A Zn atom (bonded to 5 O; 3.07 Å from the defect) at an O vacancy (charge +2; the missing O was bonded to 1 In and 3 Zn; nearest metals Zn at 2.4 Å, Zn at 2.4 Å, Zn at 2.4 Å, In at 2.6 Å and Zn at 3.1 Å) in amorphous In-Ga-Zn oxide (In:Ga:Zn = 1:1:4) was studied in r2SCAN (remark: such values missed their lab check; a learned potential made the glass; includes a lasting rearrangement of the glass), where its ⁶⁷Zn C_Q equals 23.1 MHz and its EFG asymmetry parameter η equals 0.29.
Within r2SCAN, a Zn atom (bonded to 5 O; to 4 O without the defect; 3.63 Å from the defect) at interstitial H (charge -1; as H on metal; nearest metals Zn at 1.7 Å, Ga at 1.8 Å, Zn at 2.2 Å, Ga at 2.9 Å and Ga at 3.1 Å) in underdense amorphous InGaZnO4 of density 5.53 g/cm³ (remark: such values missed their lab check; a learned potential made the glass; usually not the lowest form at this charge) is found to have a ⁶⁷Zn C_Q of -25.1 MHz and an EFG asymmetry parameter η of 0.24.
Within r2SCAN, a Zn atom (bonded to 4 O; 3.52 Å from the defect) at an O vacancy holding one H (charge +1; as H on metal; the missing O was bonded to 4 Zn; nearest metals Zn at 1.8 Å, Zn at 1.9 Å, Zn at 1.9 Å, Zn at 2.7 Å and Ga at 3.8 Å) in amorphous Ga-Zn oxide (Ga:Zn = 1:5) (remark: such values missed their lab check; a learned potential made the glass) is found to have a ⁶⁷Zn C_Q of 31.4 MHz and an EFG asymmetry parameter η of 0.56.
A Zn atom (bonded to 4 O; 3.21 Å from the defect) at interstitial H (charge -1; as H on metal; nearest metals Zn at 1.6 Å, Zn at 1.8 Å, In at 2.6 Å, In at 2.8 Å and Zn at 3.2 Å) in amorphous In-Zn oxide (In:Zn = 1:1) was studied in HSE06 on r2SCAN geometries (remark: such values missed their lab check; a learned potential made the glass; usually not the lowest form at this charge; includes a lasting rearrangement of the glass), where its ⁶⁷Zn C_Q equals 31.2 MHz.
Within r2SCAN, a Zn atom (neighbours O at 1.96, 2.01 and 2.03 Å; H at 1.67 Å; nearest metal Zn at 2.83 Å; 1.67 Å from the defect) at an O vacancy holding one H (charge +1; as H on metal; the missing O was bonded to 1 In and 3 Zn; nearest metals Zn at 1.9 Å, Zn at 1.9 Å, Zn at 2.5 Å, In at 2.7 Å and In at 3.3 Å) in amorphous In-Zn oxide (In:Zn = 1:3) (remark: such values missed their lab check; a learned potential made the glass; the structure isn't a minimum in HSE06) is found to have a ⁶⁷Zn C_Q of 16.7 MHz and an EFG asymmetry parameter η of 0.56.
A Zn atom (bonded to 4 O; to 3 O without the defect; 2.46 Å from the defect) at interstitial H (charge -1; as a hydroxyl; nearest metals Ga at 2.4 Å, Zn at 2.5 Å, Ga at 2.8 Å, Ga at 2.9 Å and In at 3.0 Å) in amorphous In-Ga-Zn oxide (In:Ga:Zn = 4:2:3) was studied in r2SCAN (remark: such values missed their lab check; a learned potential made the glass; it may ionize in a larger cell; metals trap two of the electrons, and in HSE06 such forms are almost never as stable as charge +1; includes a lasting rearrangement of the glass), where its ⁶⁷Zn C_Q equals -27.2 MHz and its EFG asymmetry parameter η equals 0.24.
Within r2SCAN, a Zn atom (bonded to 4 O; 3.75 Å from the defect) at an O vacancy (charge 0; the missing O was bonded to 1 In and 2 Zn; nearest metals Zn at 1.6 Å, Zn at 1.7 Å, In at 1.9 Å, Zn at 3.0 Å and Zn at 3.0 Å) in amorphous multicomponent oxide with In, Ga and Zn cations in a mole ratio of 1:3:6 (remark: such values missed their lab check; a learned potential made the glass; the sign means little, as η is near 1) is found to have a ⁶⁷Zn C_Q of -13.8 MHz and an EFG asymmetry parameter η of 0.97.
Within r2SCAN, a Zn atom (bonded to 4 O; 3.85 Å from the defect) at an O vacancy (charge 0; the missing O was bonded to 4 In; nearest metals In at 1.5 Å, In at 2.1 Å, In at 2.2 Å, In at 2.6 Å and Zn at 3.7 Å) in amorphous multicomponent oxide with In, Ga and Zn cations in a mole ratio of 5:1:6 (remark: such values missed their lab check; a learned potential made the glass) is found to have a ⁶⁷Zn C_Q of 18.7 MHz and an EFG asymmetry parameter η of 0.59.
Within HSE06 on r2SCAN geometries, a Zn atom (bonded to 4 O; 3.98 Å from the defect) at interstitial H (charge -1; as H on metal; nearest metals Ga at 1.5 Å, Zn at 2.6 Å, Ga at 3.0 Å, Ga at 3.0 Å and Ga at 3.1 Å) in amorphous multicomponent oxide with In, Ga and Zn cations in a mole ratio of 1:3:2 (remark: such values missed their lab check; a learned potential made the glass; usually not the lowest form at this charge) is found to have a ⁶⁷Zn C_Q of 11.1 MHz.
A Zn atom (bonded to 5 O; 3.31 Å from the defect) at interstitial H (charge -1; as H on metal; nearest metals Zn at 1.6 Å, Zn at 1.7 Å, Zn at 2.4 Å, Zn at 2.6 Å and Zn at 3.1 Å) in amorphous InZnO_x (In/Zn = 1/5) was studied in r2SCAN (remark: such values missed their lab check; a learned potential made the glass; usually not the lowest form at this charge), where its ⁶⁷Zn C_Q equals 22.3 MHz and its EFG asymmetry parameter η equals 0.51.
Within r2SCAN, a Zn atom (bonded to 4 O; 3.38 Å from the defect) at an O vacancy holding two H (charge +2; as one H on metal and a hydroxyl; the missing O was bonded to 2 In and 1 Ga; nearest metals In at 2.1 Å, In at 2.4 Å, Ga at 2.4 Å, Ga at 3.2 Å and Zn at 3.5 Å) in amorphous multicomponent oxide with In, Ga and Zn cations in a mole ratio of 3:1:2 (remark: such values missed their lab check; a learned potential made the glass; the sign means little, as η is near 1) is found to have a ⁶⁷Zn C_Q of 38.4 MHz and an EFG asymmetry parameter η of 0.96.
A Zn atom (bonded to 4 O at 1.92 to 2.00 Å) in amorphous In-Ga-Zn oxide (In:Ga:Zn = 1:1:2) (defect-free, quenched sample 5) was studied in r2SCAN with semicore states (remark: such values missed their lab check; a learned potential made the glass), where its ⁶⁷Zn C_Q equals 24.3 MHz.